First-principles data

La2Pd6BSn [C2/m] was studied in hybrid DFT (HSE06), where its density of states within about 0.4 eV of the Fermi level equals 0.411 states/eV per atom.
Within hybrid DFT (HSE06), AlAsCdSe [R3m, rhombohedral] is found to have a calculated band gap of 1.97 eV.
Within DFT-LDA, a neutral Li interstitial in Na2PdO3 [C2/m] (36-atom cell, from the pure elements) (remark: doubtful: it includes the strain energy of another functional's geometry) is found to have a defect formation energy of -0.51 eV.
Ni on the Pd site (Ni_{Pd}) (10-fold site) in a sheet of palladium tin selenide (Pd5SnSe2) (1 in 20) was studied in DFT (PBEsol), where its substitution energy equals 0.20 eV.
Br on the S site (Br_{S}) in 1T-niobium disulfide (1 in 18) was studied in r2SCAN+D3(BJ), where its lattice constant a equals 3.391 Å, its lattice constant c equals 5.951 Å, its mean distance from the doped site to its 3 nearest neighbours equals 2.759 Å and its change in volume per atom equals 2.512 %.
Within optB88-vdW, an ultrathin sheet of hafnium niobium selenide (HfNb2Se6) is found to have a work function of 5.34 eV.
Within rVV10, CF2Sc2 [P-3m1, trigonal] (remark: without LO-TO splitting) is found to have a top optical phonon of 634 cm⁻¹.
C4Ge7Si [P3m1, trigonal] was studied in BEEF-vdW, where its density of states within about 0.4 eV of the Fermi level equals 0.183 states/eV per atom.
Within MACE-MPA-0 (machine-learned potential), CdCsKMgSb2 [Pmm2, orthorhombic] is found to have a volume of 35.9 Å³ per atom.
Neutral Sc on the Y site (Sc_{Y}) (site 2 of 3) in yttrium scandium antimonide (Y5Sc3Sb8) [R-3m, rhombohedral] (32-atom cell, from the pure elements) was studied in PET-OMat-S (machine-learned potential), where its defect formation energy equals 0.40 eV.
AsHfSbZr(11-20) surface [P-6m2, hexagonal] (3.9 Å film) was studied in DFT (r2SCAN), where its surface energy equals 1.02 J/m².
Within DFT-LDA, TiV3N4 [Pm-3m] is found to have a calculated band gap of 0.00 eV.